DFT results

According to ωB97M-V/SMD//B3LYP-D4, the first transition state in the aqueous cleavage of the Si-Si bond of SiH3-SiH3 (a cluster model of silicon) by HF (3 further explicit waters, etchant at 1 mol/L, associative path; at this point: Si-F forms and 2 H transfers) has a Si(central)–Si(leaving) Wiberg index of 0.99, a charge of the central Si in Knizia's intrinsic atomic orbital scheme of 0.51 e, a partial charge on the leaving silicon from intrinsic atomic orbital analysis of 0.37 e and a Wiberg bond order of the Si–F bond being formed of 0.24.
According to ωB97M-V/SMD//B3LYP-D4, the first transition state in the aqueous oxidation of the Si-Si bond of Si(SiH3)2(OH)-SiH3 (a cluster model of silicon) by ClO⁻ (3 further explicit waters, etchant at 1 mol/L, multistep oxidation; at this point: Si-O forms) has a Si(central)–Si(leaving) Wiberg index of 0.94, a charge of the central Si in Knizia's intrinsic atomic orbital scheme of 0.49 e and a partial charge on the leaving silicon from intrinsic atomic orbital analysis of 0.40 e.
At the ωB97M-V/SMD//B3LYP-D4 level, the second transition state in the aqueous cleavage of the Si-Si bond of SiH2(OH)-SiH2CH3 (a cluster model of carbon-doped silicon) by OH⁻ (3 further explicit waters, etchant at 1 mol/L, associative path; at this point: Si-Si breaks and H transfer) shows a Si(central)–Si(leaving) Wiberg index of 0.32, a charge of the central Si in Knizia's intrinsic atomic orbital scheme of 1.25 e and a partial charge on the leaving silicon from intrinsic atomic orbital analysis of 0.04 e.
According to ωB97M-V/SMD//B3LYP-D4, the first transition state in the aqueous oxidation of the Si-Si bond of SiF2-Si on an edge of a ten-atom cage cut from silicon and capped with H, as on a (100) face (a cluster model of silicon) by peracetic acid (3 further explicit waters, etchant at 1 mol/L, multistep oxidation; at this point: Si-O forms and H transfer) has a Si(central)–Si(leaving) Wiberg index of 0.92, a charge of the central Si in Knizia's intrinsic atomic orbital scheme of 1.18 e, a partial charge on the leaving silicon from intrinsic atomic orbital analysis of -0.01 e and a Wiberg bond order of the Si–O bond being formed of 0.23.
At the ωB97M-V/SMD//B3LYP-D4 level, the intermediate in the aqueous cleavage of the Si-Si bond of SiH2(OH)-SiH2PH2 (a cluster model of phosphorus-doped silicon) by HF (3 further explicit waters, etchant at 1 mol/L, associative path; at this point: adduct) shows a Si(central)–Si(leaving) Wiberg index of 0.92, a charge of the central Si in Knizia's intrinsic atomic orbital scheme of 0.97 e, a partial charge on the leaving silicon from intrinsic atomic orbital analysis of 0.30 e and a bond order (Wiberg) of the new Si–F linkage of 0.35.
According to ωB97M-V/SMD//B3LYP-D4, the first transition state in the aqueous cleavage of the Si-Si bond of SiH2-SiH2 in the ring SiH2(SiH2)4 (a cluster model of amorphous silicon) by HF2⁻ (3 further explicit waters, etchant at 1 mol/L, associative path; at this point: Si-F forms and 2 H transfers) has a Si(central)–Si(leaving) Wiberg index of 0.88, a charge of the central Si in Knizia's intrinsic atomic orbital scheme of 0.41 e, a partial charge on the leaving silicon from intrinsic atomic orbital analysis of 0.10 e and a Wiberg bond order of the Si–F bond being formed of 0.18.
At the ωB97M-V/SMD//B3LYP-D4 level, the second transition state in the aqueous cleavage of the Si-Si bond of SiF-Si across the dimer of a nine-atom cage cut from Si(100) and capped with H (a cluster model of silicon) by HF2⁻ (3 further explicit waters, etchant at 1 mol/L, associative path; at this point: Si-Si breaks) shows a Si(central)–Si(leaving) Wiberg index of 0.21, a charge of the central Si in Knizia's intrinsic atomic orbital scheme of 1.09 e and a partial charge on the leaving silicon from intrinsic atomic orbital analysis of -0.39 e.
At the ωB97M-V/SMD//B3LYP-D4 level, the intermediate in the aqueous oxidation of the Si-Si bond of SiH2(OH)-SiH2SiH3 (a cluster model of silicon) by peracetic acid (3 further explicit waters, etchant at 1 mol/L, multistep oxidation; at this point: adduct) shows a Si(central)–Si(leaving) Wiberg index of 0.94, a charge of the central Si in Knizia's intrinsic atomic orbital scheme of 0.89 e and a partial charge on the leaving silicon from intrinsic atomic orbital analysis of 0.15 e.
According to ωB97M-V/SMD//B3LYP-D4, the first transition state in the aqueous oxidation of the Si-Si bond of SiH2-SiH2 in the ring SiH2(SiH2)3 (a cluster model of amorphous silicon) by HO2⁻ (3 further explicit waters, etchant at 1 mol/L, multistep oxidation; at this point: Si-O forms) has a Si(central)–Si(leaving) Wiberg index of 0.96, a charge of the central Si in Knizia's intrinsic atomic orbital scheme of 0.19 e and a partial charge on the leaving silicon from intrinsic atomic orbital analysis of 0.33 e.
According to ωB97M-V/SMD//B3LYP-D4, the second transition state in the aqueous cleavage of the Si-Si bond of Si(SiH3)(OH)2-SiH3 (a cluster model of silicon) by HF (3 further explicit waters, etchant at 1 mol/L, associative path; at this point: Si-Si breaks and 2 H transfers) has a Si(central)–Si(leaving) Wiberg index of 0.13, a charge of the central Si in Knizia's intrinsic atomic orbital scheme of 1.53 e and a partial charge on the leaving silicon from intrinsic atomic orbital analysis of -0.26 e.
According to ωB97M-V/SMD//B3LYP-D4, the second transition state in the aqueous cleavage of the Si-Si bond of SiF3-SiH3 (a cluster model of silicon) by HF2⁻ (3 further explicit waters, etchant at 1 mol/L, associative path; at this point: Si-F forms and H transfer) has a Si(central)–Si(leaving) Wiberg index of 0.87, a charge of the central Si in Knizia's intrinsic atomic orbital scheme of 1.68 e, a partial charge on the leaving silicon from intrinsic atomic orbital analysis of 0.26 e and a Wiberg bond order of the Si–F bond being formed of 0.15.
At the ωB97M-V/SMD//B3LYP-D4 level, the first transition state in the aqueous cleavage of the Si-Si bond of Si(OH)3-SiH3 (a cluster model of silicon) by HF2⁻ (1 further explicit water, etchant at 1 mol/L, associative path; at this point: Si-F forms) shows a Si(central)–Si(leaving) Wiberg index of 0.89, a charge of the central Si in Knizia's intrinsic atomic orbital scheme of 1.54 e, a partial charge on the leaving silicon from intrinsic atomic orbital analysis of 0.30 e and a Wiberg bond order of the Si–F bond being formed of 0.19.